formula, system, functional, remark, ΔD/(ε0 ΔE) along c between E = ±1 MV/cm, induced polarization along c at 1 MV/cm [μC/cm²], stored energy density at 1 MV/cm along the c axis [J/cm³]
rutile TiO2 with 5 Zr for Ti in 8 formula units, "one quasi-random cell, stress-free, space group Imm2, the ideal rutile cell's axes a ≤ b, single domain at 0 K and fixed strain", r2SCAN+rVV10 with PBEsol's Born charges and ε∞, "this method missed its lab check; the cell is polar, so this may be a frozen ferroelectric's response; undoped rutile TiO2 comes out much too soft", 55.3, 4.80, 2.39